We ran r2SCAN on B1 ZnO (-0.5% uniaxial strain parallel to [111]) and found that its lowest optical phonon at the zone centre (negative if imaginary) is 241.7 cm⁻¹, its mean electronic relative permittivity is 4.761, its long-wavelength refractive index (mean over directions) is 2.182 and its birefringence (extraordinary less ordinary index) is -0.005. Experiment gives unstrained ZnO (P63mc) an electronic permittivity of 3.72. Experiment gives unstrained ZnO (hexagonal) a refractive index of 2.01 (powder, pigment). Experiment gives unstrained ZnO (zincite, P63mc) a size of the birefringence of 0.016 (at 589 nm, natural crystal, 99.63% ZnO).
We ran HSE06 on K5H4Cl (space group Immm) and found that its lowest optical phonon at the zone centre (negative if imaginary) is 42.14 cm⁻¹.
When Sc3Pt2Al (space group Immm) is calculated with PBEsol, the lowest optical phonon at the zone centre (negative if imaginary) is 57.43 cm⁻¹.
We ran PBEsol on TiVMo6 (space group P4/mmm) and found that its lowest optical phonon at the zone centre (negative if imaginary) is 152.0 cm⁻¹, its resistivity from phonons at 300 K (in the basal plane) is 5.722 μΩ cm, its resistivity from phonons at 300 K (along c) is 5.635 μΩ cm, its electron-phonon coupling constant λ is 0.283 and its electrons' mean free path at 300 K is 13.59 nm.
When La2NiZn (space group Amm2) (biaxially strained by -1.5% in the (001) plane) is calculated with PBEsol, the lowest optical phonon at the zone centre (negative if imaginary) is 50.64 cm⁻¹.
We ran PBEsol on Hf2NbMo3 (space group R-3m) and found that its lowest optical phonon at the zone centre (negative if imaginary) is 136.1 cm⁻¹, its resistivity from phonons at 300 K (in the basal plane) is 13.30 μΩ cm, its resistivity from phonons at 300 K (along c) is 15.70 μΩ cm, its electron-phonon coupling constant λ is 0.293 and its electrons' mean free path at 300 K is 9.448 nm.
When InSbV2O8 (space group P2) (same cell size and shape as BiSbV2O8) is calculated with PET-MAD-S 1.6 (machine-learned potential), the lowest optical phonon at the zone centre (negative if imaginary) is -101.9 cm⁻¹.
We ran HSE06 on SrLa2Hg3 (space group P4/mmm) (shear strain of +4.5% between the [100] and [001] directions) and found that its lowest optical phonon at the zone centre (negative if imaginary) is 38.27 cm⁻¹.
We ran PET-OMat-S+D3(BJ) (machine-learned potential) on MgCd2Hg2Te5 (space group R3m) (biaxially strained by +1% in the (0001) plane) and found that its lowest optical phonon at the zone centre (negative if imaginary) is 15.19 cm⁻¹.
When Sr2TiPbO6 (space group C2/m) is calculated with PBEsol, the lowest optical phonon at the zone centre (negative if imaginary) is 77.12 cm⁻¹, the mean electronic relative permittivity is 5.872 and the long-wavelength refractive index (mean over directions) is 2.423.
When Ba3In2As3P (space group C2) (pressure: 2 GPa) is calculated with HSE06, the lowest optical phonon at the zone centre (negative if imaginary) is 43.91 cm⁻¹.
We ran HSE06 on Cs2SI4 (space group I4/mmm) and found that its lowest optical phonon at the zone centre (negative if imaginary) is 18.43 cm⁻¹.